Simulation summary

Al$_{4}$Mn$_{2}$Lu [I4/mmm] by r²SCAN -> max. atomic moment 3.09 μ_B, saturation magnetization 0.00 T, absolute value of the spin polarization at E$_{F}$ 0.00 %, energy of the lowest non-ferromagnetic order relative to the ferromagnetic state -42 meV per magnetic atom
FeV$_{2}$C$_{2}$ [I4/mmm] by r²SCAN -> max. atomic moment 2.28 μ_B, saturation magnetization 0.00 T, absolute value of the spin polarization at E$_{F}$ 0.00 %, energy of the lowest non-ferromagnetic order relative to the ferromagnetic state -5 meV per magnetic atom
Al$_{3}$FeZnCu$_{2}$Te$_{8}$ [P-42$_{1}$m] by r2SCAN+rVV10 -> max. atomic moment 3.42 μ_B, saturation magnetization 0.00 T, energy of the lowest non-ferromagnetic order relative to the ferromagnetic state -393 meV per magnetic atom
VPd5 [P4/mmm] by r²SCAN -> max. atomic moment 1.62 μ_B, saturation magnetization 0.00 T, absolute value of the spin polarization at E$_{F}$ 0.00 %, energy of the lowest non-ferromagnetic order relative to the ferromagnetic state -52 meV per magnetic atom
Li3MnAl3O7 [R-3m] by r2SCAN+U -> max. atomic moment 3.69 μ_B, saturation magnetization 0.00 T, energy of the lowest non-ferromagnetic order relative to the ferromagnetic state -438 meV per magnetic atom
Sc$_{4}$B$_{3}$Bi [P3m1] by r²SCAN -> max. atomic moment 0.36 μ_B, saturation magnetization 0.00 T, absolute value of the spin polarization at E$_{F}$ 0.00 %, energy of the lowest non-ferromagnetic order relative to the ferromagnetic state -24 meV per magnetic atom
CaRuO5 [P-1] by r²SCAN -> max. atomic moment 0.85 μ_B, saturation magnetization 0.00 T, energy of the lowest non-ferromagnetic order relative to the ferromagnetic state -20 meV per magnetic atom
Co3Ga2Al2 [R-3m] by r²SCAN -> max. atomic moment 0.93 μ_B, saturation magnetization 0.00 T, absolute value of the spin polarization at E$_{F}$ 0.00 %, energy of the lowest non-ferromagnetic order relative to the ferromagnetic state -8 meV per magnetic atom
MnMo$_{3}$ [Pm-3n] by r²SCAN -> max. atomic moment 3.17 μ_B, saturation magnetization 0.00 T, absolute value of the spin polarization at E$_{F}$ 0.00 %, energy of the lowest non-ferromagnetic order relative to the ferromagnetic state -132 meV per magnetic atom
LiBa3RuIrO9 [P63mc] by HSE06 -> max. atomic moment 1.41 μ_B, saturation magnetization 0.00 T, energy of the lowest non-ferromagnetic order relative to the ferromagnetic state -63 meV per magnetic atom
Li3FeN2 [I-42d] by r²SCAN -> max. atomic moment 3.22 μ_B, saturation magnetization 0.00 T, energy of the lowest non-ferromagnetic order relative to the ferromagnetic state -646 meV per magnetic atom
IrCu$_{3}$O$_{5}$ [P6$_{3}$/mmc] by r²SCAN (remark: the magnetic order is undecided) -> max. atomic moment 0.20 μ_B, saturation magnetization 0.13 T, absolute value of the spin polarization at E$_{F}$ 41 %, energy of the lowest non-ferromagnetic order relative to the ferromagnetic state 1 meV per magnetic atom
Cr$_{3}$MoC$_{2}$ [P-3m1] by r²SCAN -> max. atomic moment 1.70 μ_B, saturation magnetization 0.00 T, absolute value of the spin polarization at E$_{F}$ 0.00 %, energy of the lowest non-ferromagnetic order relative to the ferromagnetic state -74 meV per magnetic atom
Zr3TaMn3 [P6mm] by r²SCAN -> max. atomic moment 3.38 μ_B, saturation magnetization 0.22 T, absolute value of the spin polarization at E$_{F}$ 4 %, energy of the lowest non-ferromagnetic order relative to the ferromagnetic state -171 meV per magnetic atom
CaNbO3 [R3c] by r²SCAN (remark: the magnetic order is undecided) -> max. atomic moment 0.09 μ_B, saturation magnetization 0.03 T, absolute value of the spin polarization at E$_{F}$ 10 %
ordered LaBeGe$_{0.5}$Si$_{0.5}$ [Imm2] by r²SCAN (remark: the magnetic order is undecided) -> max. atomic moment 0.16 μ_B, saturation magnetization 0.13 T, absolute value of the spin polarization at E$_{F}$ 44 %
ZrMn$_{2}$O$_{4}$ [P4$_{1}$22] by r2SCAN+U -> max. atomic moment 4.20 μ_B, saturation magnetization 0.00 T, energy of the lowest non-ferromagnetic order relative to the ferromagnetic state -43 meV per magnetic atom
FeReY [Imma] by r²SCAN -> max. atomic moment 2.82 μ_B, saturation magnetization 0.00 T, absolute value of the spin polarization at E$_{F}$ 0.00 %, energy of the lowest non-ferromagnetic order relative to the ferromagnetic state -5.2 meV per magnetic atom
Nb$_{2}$Ag$_{2}$S$_{5}$ [Pmm2] by r2SCAN+rVV10 -> max. atomic moment 0.20 μ_B, saturation magnetization 0.00 T, absolute value of the spin polarization at E$_{F}$ 0.00 %, energy of the lowest non-ferromagnetic order relative to the ferromagnetic state -6 meV per magnetic atom
HfMnBi$_{2}$S$_{6}$ [C2/m] by r2SCAN+rVV10 -> max. atomic moment 4.33 μ_B, saturation magnetization 0.00 T, energy of the lowest non-ferromagnetic order relative to the ferromagnetic state -14 meV per magnetic atom
Ni3TiO5 [P-3] by r2SCAN+U -> max. atomic moment 1.65 μ_B, saturation magnetization 0.00 T, energy of the lowest non-ferromagnetic order relative to the ferromagnetic state -78 meV per magnetic atom
CuCo [P-3m1] by PBEsol (remark: the magnetic order is undecided) -> max. atomic moment 1.68 μ_B, saturation magnetization 0.00 T, absolute value of the spin polarization at E$_{F}$ 0.00 %, energy of the lowest non-ferromagnetic order relative to the ferromagnetic state -2 meV per magnetic atom
IrSnO$_{4}$ [Pmma] by r2SCAN+rVV10 (remark: the magnetic order is undecided) -> max. atomic moment 0.15 μ_B, saturation magnetization 0.00 T, absolute value of the spin polarization at E$_{F}$ 6 %, energy of the lowest non-ferromagnetic order relative to the ferromagnetic state 1 meV per magnetic atom
RuZrCu$_{2}$O$_{6}$ [P1] by r²SCAN -> max. atomic moment 1.09 μ_B, saturation magnetization 0.00 T, energy of the lowest non-ferromagnetic order relative to the ferromagnetic state -31 meV per magnetic atom